Simulation summary

Q: What does r²SCAN give for the Σ5 (210)[001] symmetric tilt GB in CsCl-type NiAl with Co on Ni sites (1.36 solute atoms per nm²) (remark: the solute's site lies off the boundary plane)?
A: The shortest Co-Al distance is 2.46 Å, the shortest Co-Ni distance is 2.71 Å, the Bader charge of the Co solute is -1.72 e and the expansion normal to the boundary, relative to the clean one is 0.01 Å.